An aluminum-site vacancy complexed with scandium at the aluminum position (VAl–ScAl) in w-AlN (M_tot = 2 μ_B at q = -1, M_tot = 1 μ_B at q = -2) was studied in DFT-r2SCAN (remark: such values missed their lab check), where its full width at half maximum of the emission band at 0 K for electron capture at charge -1 equals 0.43 eV and its PL FWHM (0 K, hole capture, initial charge -2) equals 0.45 eV.
Within DD-r2SCAN, oxygen in an interstitial position complexed with a silicon-site vacancy (O_i–V_Si) in zinc-blende Si0.5Ge0.5 (chemically ordered alloy, total spin moment of 1 μ_B in the -1 charge state and 0 μ_B in the -2 charge state) (remark: the same atoms are lower as another defect; such values missed their lab check) is found to have a PL FWHM (0 K, hole capture, initial charge -2) of 0.11 eV.
Within HISS, chlorine at the carbon position complexed with arsenic at the silicon position (ClC–AsSi) in 4H-SiC (hk configuration, Si(h) and C(k) sites, total magnetic moment 1 μ_B for q = +3 and 0 μ_B for q = +2) (remark: the pair isn't bound at some charges; such values missed their lab check) is found to have a full width at half maximum of the emission band at 0 K for electron capture at charge +3 of 0.34 eV and a PL FWHM (0 K, hole capture, initial charge +2) of 0.39 eV.
Within DFT-HSE06, silver at the magnesium position (AgMg) in B1 MgO (M_tot = 1 μ_B at q = 0, M_tot = 0 μ_B at q = -1) (remark: such values missed their lab check) is found to have a full width at half maximum of the emission band at 0 K for electron capture at charge 0 of 0.73 eV and a PL FWHM (0 K, hole capture, initial charge -1) of 0.66 eV.
Within DD-r2SCAN, tungsten at the aluminum position (WAl) in alpha-Al2O3 [#167] (M_tot = 3 μ_B at q = 0, M_tot = 2 μ_B at q = -1) (remark: a lower state was found; such values missed their lab check) is found to have a PL FWHM (0 K, hole capture, initial charge -1) of 0.72 eV.
Within DD-r2SCAN, niobium at the zirconium position (NbZr) in monoclinic ZrO2 [#14] (M_tot = 0 μ_B at q = +1, M_tot = 1 μ_B at q = 0) (remark: such values missed their lab check) is found to have a full width at half maximum of the emission band at 0 K for electron capture at charge +1 of 0.59 eV.
Within HISS, vanadium at the silicon position in sinoite (Si2N2O) (M_tot = 2 μ_B at q = -1, M_tot = 3 μ_B at q = -2) (remark: such values missed their lab check) is found to have a PL FWHM (0 K, hole capture, initial charge -2) of 0.63 eV.
Within DFT-r2SCAN, N on C's site next to a vacancy of C in C [Fd-3m] (net spin 1 μB at charge 0 and 2 μB at charge -1) (remark: may be a broken-symmetry spin state; such values missed their lab check) is found to have a full width at half maximum of the emission band at 0 K for electron capture at charge 0 of 0.20 eV and a PL FWHM (0 K, hole capture, initial charge -1) of 0.22 eV.